Computed values

Q: What does DFT-PBEsol give for the band of the Si-F stretch of F bonded to Si (the higher in wavenumber of 2 such; one mode per cell) on α-quartz SiO2(0001) with 9.7 F per nm² (1.4 nm² cell) (remark: such values missed their lab check in r2SCAN+rVV10)?
A: The harmonic vibrational wavenumber ν̃ is 978 1/cm.

Q: What does RPBE//rev-vdW-DF2 give for the reaction SiF2* → SiF* + F* on Mo(110) (remark: not checked against measurements)?
A: The ΔE of reaction with adsorbates at infinite separation is -0.38 eV.

Task: estimate the DFT-HSE06 result for C_i in m-HfO2 (spin state with total moment 1 μB for defect charge +3 and 0 μB for defect charge +2, metastable form of the defect at charge +3) (remark: one charge is never the lowest (negative U); such energies were too low in their lab check).
Answer: photon energy of vertical emission on electron capture at charge +3, if radiative 3.28 eV

Task: estimate the DFT-r2SCAN result for an In atom (bonded to 6 O; 3.65 Å from the defect) at an O vacancy holding two H (charge 0; as two H on metals; the missing O was bonded to 1 In and 2 Zn; nearest metals Zn at 2.2 Å, In at 2.2 Å, Zn at 2.4 Å, In at 2.9 Å and Zn at 3.2 Å) in non-crystalline In–Ga–Zn oxide with [In]:[Ga]:[Zn] = 2:1:3 (remark: such values missed their lab check, which had only other elements; a learned potential made the glass).
Answer: C_Q (e²qQ/h) of ¹¹⁵In -214 MHz and ηQ 0.12

Task: estimate the DFT-r2SCAN result for an O atom (bonded to 1 Ga and 2 Zn; 3.29 Å from the defect) at an O vacancy holding two H (charge 0; as two H on metals; the missing O was bonded to 1 Ga and 2 Zn; nearest metals Zn at 1.7 Å, Ga at 2.2 Å, Zn at 2.6 Å, Zn at 3.3 Å and Ga at 3.7 Å) in a-InGaZnO4 at a low density of 5.53 g/cm³ (remark: not checked against measurements; a learned potential made the glass; includes a lasting rearrangement of the glass; with the core hole its sign may differ).
Answer: O 1s binding energy shift without final-state effects, relative to the O average in the defect-free film 0.04 eV and initial-state chemical shift of the O 1s XPS binding energy from the same atom's defect-free value 0.36 eV

Task: estimate the r2SCAN+rVV10//rev-vdW-DF2 result for the reaction SiH2N(C(CH3)(NCH3))(CH3)* → SiHN(C(CH3)(NCH3))(CH3)* + H* on Ru(10-15) (remark: the same calculation in rev-vdW-DF2 missed its lab check).
Answer: forward barrier Ea,fwd, referenced to the adsorbed reactant 0.13 eV

Task: estimate the ωB97M-V//ωB97X-D3(BJ) result for gaseous Si(SiH3) (name: (silyl)silicon).
Answer: Si 3p contribution to the hole orbital after ionisation without geometry relaxation 90 %, H 1s contribution to the hole orbital after ionisation without geometry relaxation 6 % and r.m.s. radius of the orbital that loses an electron on vertical ionisation 1.7 Å

Task: estimate the r2SCAN ΔSCF result for Sb on Si's site next to interstitial C in diamond cubic Si in Fd-3m (charge +1, atom: Si with 1 C at 1.77 Å, 2 Si at 2.31 Å and 1 Sb at 2.69 Å, 1.8 Å from the defect) (remark: such values missed their lab check; one k-point can split like atoms by about 0.3 eV; the frozen core may make Si's shifts 10 to 20% too large).
Answer: Si 2p core-level binding energy shift from the defect-free crystal 0.74 eV, initial-state Si 2p binding-energy shift with respect to the pristine crystal 0.67 eV and screening contribution to the Si 2p binding-energy shift with respect to the pristine crystal 0.07 eV

Q: What does DFT-r2SCAN give for tetragonal (P42/nmc) ZrO2 with Ce on 12.5% of the cation sites (clamped to the polar phase's (111) plane at +2% biaxial strain, in its own lowest orientation, one quasi-random Zr28Ce4O64 cell) (remark: not checked against measurements; the tetragonal cell is distorted, and is tetragonal only on average)?
A: The min(apc, bpc, cpc) is 5.169 Å, the middle pseudocubic lattice parameter is 5.176 Å and the maximum pseudocubic lattice parameter is 5.325 Å.

Q: What does r2SCAN on HSE06 geometries give for the F_i–V_Si center in 4H-SiC in P63mc (4H polytype, charge -2, spin 1/2, on the quasi-cubic site of Si, about Cs symmetry, nucleus: C with 3 Si at 1.77 Å, 3.55 Å from the atom with the most spin, mean of 2 alike) (remark: in a test radical the isotropic part was over 25% off the all-electron value)?
A: The isotropic HFCC for ¹³C is 12.7 MHz and the ¹³C anisotropic hyperfine parameter b (A∥ = a + 2b) is 6.45 MHz.

Task: estimate the rev-vdW-DF2 result for the band of the Al-F stretch of F bonded to Al (the higher in wavenumber of 2 such; one mode per cell) on amorphous Al2O3 with 7.2 F atoms/nm² (1.1 nm² supercell) (remark: one small patch, and a learned potential made the glass).
Answer: average length of the stretching bonds 1.646 Å

Task: estimate the DFT-HSE06 result for Cu4CsS3 in P4/mmm (at the r2SCAN equilibrium geometry).
Answer: G/A (ballistic) across (001) 0.0457 ×10¹⁵ S/m², G/A (ballistic) across (100) 0.300 ×10¹⁵ S/m², G/A (ballistic) across (110) 0.290 ×10¹⁵ S/m², G/A (ballistic) across (101) 0.279 ×10¹⁵ S/m² and G/A (ballistic) across (111) 0.279 ×10¹⁵ S/m²